Computed values

- silanol-terminated SiO2 (α-cristobalite, (101) face) with 4.9 single ≡Si–OH sites per nm², C atom (in C8H19HfN2; bonded to 3 H and C; one of 4 alike) of the adsorbed product of the step O-Hf(NEt2)3* → O-Hf(NEt2)(NEtCHMe)* + HNEt2 (earlier: Hf(NEt2)4 binds at O-H and loses NEt2 as HNEt2), surface coverage 0.61 nm⁻²: HSE06 ΔSCF on r²SCAN+rVV10 geometries (remark: not checked against measurements; the product may have lower forms) core-level C 1s binding-energy shift (relative to C bonded to 3 H and C in gaseous Hf(NEt2)4) -0.15 eV
- pristine (001) facet of m-HfO2, C atom (bonded to H, 2 C and Ru; one of 8 alike) of intact adsorbed RuCp2, surface coverage 0.95 nm⁻²: PBEsol ΔSCF on r²SCAN+rVV10 geometries (remark: not checked against measurements; the surface is metastable, as it has a lower form; a bond of the surface opens) core-level C 1s binding-energy shift (relative to C bonded to H, 2 C and Ru in gaseous RuCp2) 0.53 eV
- (0001) face of beta-Si3N4 bearing 6.0 NH2 and 6.0 NH species per square nanometre, C atom (in C4H13N2Si; bonded to N and 3 C) of the adsorbed product of the step N-SiH2(NHtBu)* + NH2 → N-SiH(NH2)(NHtBu)* + H (earlier: SiH2(NHtBu)2 binds at N-H and loses NHtBu as tBuNH2), surface coverage 0.67 nm⁻²: r²SCAN ΔSCF on r²SCAN+rVV10 geometries (remark: not checked against measurements; the product may have lower forms) core-level C 1s binding-energy shift (relative to C bonded to N and 3 C in gaseous SiH2(NHtBu)2) -1.11 eV, initial-state part of the C 1s shift (relative to C bonded to N and 3 C in gaseous SiH2(NHtBu)2) -0.33 eV, final-state (screening) part of the C 1s shift (relative to C bonded to N and 3 C in gaseous SiH2(NHtBu)2) -0.78 eV
- clean (0001) surface of titanium, C atom (in C5HF4O2; bonded to 2 C and O, and to Ti of the surface) of reacted hexafluoroacetylacetone (enol) (split into C5HF4O2 (on Ti), 2 × F (on Ti) and H (on Ti)), surface coverage 0.84 nm⁻²: RPBE ΔSCF on r²SCAN+rVV10 geometries (remark: not checked against measurements; other products may be lower) core-level C 1s binding-energy shift (relative to C bonded to O and 2 C in gaseous Hhfac, 1.23, 1.43 and 1.54 Å from its heavy neighbours, after adding the adsorbate-free surface's work function) -3.47 eV
- hydroxylated wurtzite ZnO(0001) (5.6 bridging OH/nm²), C atom (in CH3Zn; bonded to 3 H and Zn) of the adsorbed product of the step O-H* + ZnMe2 → O-ZnMe* + CH4, surface coverage 0.92 nm⁻²: HSE06 ΔSCF on r²SCAN+rVV10 geometries (remark: not checked against measurements; the slab has an unscreened polarization field; the product may have lower forms) core-level C 1s binding-energy shift (relative to C bonded to 3 H and Zn in gaseous ZnMe2) -2.41 eV
- adsorbate-free In2O3(111) in the bixbyite structure, C atom (bonded to 3 H and N; 4.9 Å above the adsorbate-free surface's top heavy atom; one of 2 alike) of intact adsorbed Hf(NEtMe)4, surface coverage 0.56 nm⁻²: HSE06 ΔSCF on r²SCAN+rVV10 geometries (remark: not checked against measurements) carbon 1s core-electron binding-energy shift relative to C bonded to 3 H and N in gaseous Hf(NEtMe)4, averaged over 4 such atoms -0.21 eV
- bare MgO(100), C atom (in C5HF6O2; bonded to H and 2 C) of reacted hexafluoroacetylacetone (enol) (split into C5HF6O2 (on Mg) and H (on O)), coverage 0.71 per nm²: r²SCAN ΔSCF on r²SCAN+rVV10 geometries (remark: not checked against measurements; other products may be lower; less sure, as electrons probably drifted into a level that the hole pulls down) C 1s BE shift from C bonded to H and 2 C in Hhfac vapor -2.30 eV, final-state (screening) part of the C 1s shift (relative to C bonded to H and 2 C in gaseous Hhfac) -1.19 eV
- 4H-carborundum, Rh_i defect, 4H polytype, charge -1, atom: C with 4 Si at 1.75 to 2.03 Å and 1 Rh at 2.07 Å, 2.1 Å from the defect: HSE06 ΔSCF on r²SCAN geometries (remark: such values missed their lab check) C 1s XPS chemical shift vs. the equivalent site in the defect-free crystal -0.53 eV, C 1s core-level binding energy shift relative to the average over C sites in the perfect crystal -0.51 eV